Calculated properties

Calculations on gaseous CoCp(CO)(thf)⁺ (doublet, cation of: carbonyl(cyclopentadienyl)(tetrahydrofuran)cobalt) with ωB97M-V//ωB97X-D3(BJ) yield a relative electronic energy of the quartet state (doublet = 0) of 0.37 eV. Calculations on gaseous PdF(hfac)⁺ (doublet, cation of: fluoro(hexafluoroacetylacetonato)palladium) with r2SCAN-D4//ωB97X-D3(BJ) yield a relative electronic energy of the quartet state (doublet = 0) of 0.53 eV. With B2GP-PLYP-D3(BJ)//ωB97X-D3(BJ), we obtain for gaseous Co(tBu-dad)2 (name: bis(1,4-di-tert-butyl-1,4-diazabutadiene)cobalt) (remark: the quartet is spin-contaminated, so the true gap may differ much) a relative electronic energy of the quartet state (doublet = 0) of 0.25 eV.